Calculated properties

GaYIn$_2$Sc$_4$N$_8$ (Immm) was studied in LDA (remark: doubtful: it includes the strain energy of another functional's geometry), where its ΔE$_f$ equals -1.6 eV atom⁻¹. The neutral O self-interstitial ($\mathrm{O_{i}}$) in Hf$_2$ZrTiO$_8$ (hafnium zirconium titanium oxide) (I-42m) (periodic cell with 24 atoms) was studied in HSEsol, where its calculated widest band gap in the vicinity of the Fermi level equals 4.718 eV and its calculated gap between the highest occupied and lowest unoccupied levels equals 4.718 eV. Within SCAN, Ta$_2$NbGe$_6$ (tantalum niobium germanide) (C222) is found to have an electronic DOS in a window of about ±0.2 eV centered on the Fermi energy of 0.375 states/eV per atom. In the lab, TiO2 (anatase, I41/amd) shows an electron affinity of 4.1 eV (conduction band minimum relative to vacuum). Within PBE+U, a (110)-oriented anatase TiO$_2$ surface (I4$_1$/amd) (5.3 Å thick film) is found to have an EA of 3.7 eV. V$_2$TaNbO$_8$ (vanadium tantalum niobium oxide) (C222) was studied in PBEsol, where its max. atomic spin moment m$_s$ equals 1.384 Bohr magnetons and its mixing enthalpy with respect to I-4m2 VNbO$_4$ and I-4m2 VTaO$_4$ equals 1.375 meV/atom. Neutral As on the In site (AsIn) (next to 1 As and 3 P) in Ga$_3$In$_2$PAs$_4$ (Cm) (relative to the pure elements, supercell of 30 atoms) was studied in rSCAN (remark: doubtful: it includes the strain energy of another functional's geometry), where its E$_{form}$ equals 2.2 eV. Within PET-OMat-S (machine-learned potential), a (11-20)-oriented ordered Mg$_{0.5}$Cd$_{0.5}$Te surface (P3m1) (9.2 Å thick film) is found to have an E$_{surf}$ of 0.2 J m⁻². An isolated sheet of PtTe (platinum telluride) (R-3m) (3L) was studied in r2SCAN, where its WF equals 4.7 eV.